DFT results

With hybrid DFT (HSE06), we obtain for an oxygen vacancy close to the interface between amorphous SiO2 and (-201) β-Ga2O3 (1.7 Å into β-Ga2O3 from interface 1, site bonded to 3 Ga) (remark: one site in one model; a metastable level; this method missed its lab check; includes rebonding) a vertical level above valence band of β-Ga2O3 (charge +1 to 0) of 4.59 eV, a relaxation energy after the vertical transition (charge +1 to 0) of 1.74 eV, a vertical level above valence band of β-Ga2O3 (charge 0 to +1) of 1.22 eV, a relaxation energy after the vertical transition (charge 0 to +1) of 1.62 eV and a mass-weighted displacement ΔQ between the charge states (+1/0) of 12.7 amu^½ Å.